| compound | space group | theory | maximum spin magnetic moment on a single atom [Bohr magnetons] |
|---|---|---|---|
| rutile VO$_2$ | P4$_2$/mnm | HSE12 | 0.887 |